formula; symmetry; system; method; solution energy of Pr [eV]; solution energy of Pr at the solubility limit [eV]; V(cell with one Pr solute) − V(pristine cell) [Å³]
ScHf2N2; Immm; dilute Pr solute; DFT (r2SCAN); 1.02; 1.02; 10.5